- Ni2Hf2Mg in No. 127: MACE-MPA-0 (machine-learned potential) average volume per atom 17 Å³ per atom
- Ga3Al3P2As4 in Pmm2: revTPSS E_f -0.4 eV/atom
- Zn2AuBaSi in No. 107: PET-OMat-S (machine-learned potential) bulk modulus B 58 GPa
- AuPdSb2, slab model of the (10-10) surface, about 15 Å thick, with Bi for the outermost Sb: GGA-PBEsol electronic DOS in a window of about ±0.2 eV centered on the Fermi energy 0.454 states/eV per atom
- Ba2SrCa in P4mm: r2SCAN+SOC electronic DOS in a window of about ±0.4 eV centered on the Fermi energy 1.322 states/eV per atom
- Zn2Ag2Ca (100) surface in No. 139, 4.2 Å film: GGA-PBEsol work function φ 3.8 eV
- VMnFeGa in F-43m, (110) surface, 6.0 Å film: r²SCAN (remark: doubtful) mean nearest-neighbor separation 2.520 Å, film thickness t from the outermost nuclear positions 4.585 Å, shortest interatomic contact 2.409 Å
- RhIn5 in I4/mcm, neutral Rh interstitial, 24-atom cell, In-rich: r2SCAN+SOC (remark: doubtful) E_f 0.7 eV
- Sc2I3 in C2/m, Ti substituting for Sc (4-fold site), 8.33% Ti: r2SCAN+D3(BJ) cell spin magnetic moment 1 Bohr magnetons, maximum local spin moment 1.133 Bohr magnetons
- Au4Cu in I4/mmm, In substituting for Au (next to 8 Au and 4 Cu), 1 in 20: r2SCAN+SOC (remark: doubtful: the k-mesh, or the interpolation on it, may be too coarse) electronic DOS in a window of about ±0.4 eV centered on the Fermi energy 0.279 states/eV per atom
- SnPdSe4 in No. 12: rVV10 (remark: without LO-TO splitting) highest phonon wavenumber at q = 0 (without LO–TO splitting) 224 cm-1
- Cs2PbBrI3 in Immm, (100) surface, 8.8 Å film: GGA-PBEsol VBM depth below vacuum 5.0 eV